DFT results

Formula  Space group  Method  Average volume per atom [A^3/atom]
Li3PH2  P4mm, tetragonal  r²SCAN+rVV10  10.6